* clean TiN(100), reaction Ru(acac)2(CO)2 → C12H13O6Ru* + H* (by C-H scission, with the H going to the surface's N; Ru(acac)2(CO)2 = bis(acetylacetonato)dicarbonylruthenium) at a full inhibitor layer of bis(dimethylamino)dimethylsilane (bound by SiMe2(NMe2)2 → SiC4H12N* + C2H6N*; 1.1 per nm²), 1.78 nm² cell, gas at 10 Pa: transition-state theory on rev-vdW-DF2//r2SCAN+rVV10 (remark: not checked against measurements; with estimated vibrations) log10 of the rate constant from the adsorbed state in s⁻¹ at 250 °C -2.0
* amorphous HfO2 film surface with an areal OH density of 6.7/nm², reaction O-H* + Hf(OiPr)4 → O-Hf(OiPr)3* + iPrOH (Hf(OiPr)4 = tetraisopropoxohafnium) at a full inhibitor layer of aniline (bound by aniline + OH* → C6H6N* + H2O; 4.2 per nm²), 1.19 nm² cell: optB88-vdW//r2SCAN+rVV10 (remark: not checked against measurements; a surface atom is drawn up, over an unknown barrier; an unconfirmed saddle; one patch of a glass that a learned potential made) transition-state energy referenced to the reactants at infinite separation 0.18 eV, transition-state energy difference between the inhibited and uninhibited surfaces (inhibited − uninhibited, each at its best site) 2.77 eV
* bare Ru(0001) versus 4H-SiC(0001), with one OH on each top Si atom, initial uptake of bis(cyclopentadienyl)ruthenium with no inhibitor, precursor at 10 Pa: transition-state theory on optB88-vdW//r2SCAN+rVV10 (no better than guessing on published processes) (remark: r2SCAN+rVV10 missed its lab check on sticking probabilities; first steps on ideal surfaces, not a film's selectivity; this approach missed its lab check on selectivity; uptake on Ru(0001) may be too high; uptake on hydroxylated SiC may be too low) log10 of the uptake rate on Ru(0001) over that on hydroxylated SiC at 150 °C 29.5, log10 of the uptake rate on Ru(0001) over that on hydroxylated SiC at 250 °C 24.6, log10 of the uptake rate on Ru(0001) over that on hydroxylated SiC at 350 °C 21.3
* Ru(0001), with a quarter layer of O in hcp hollows (2×2), HfCl4 adsorbed on a full inhibitor layer of aniline (bound by aniline → C6H6N* + ½ H2; 4.0 per nm²), 1.76 nm² cell: transition-state theory on r2SCAN+rVV10 (remark: not checked against measurements; with estimated vibrations) log10 k_des (k_des in s⁻¹) for desorption of the intact molecule at 150 °C 12.6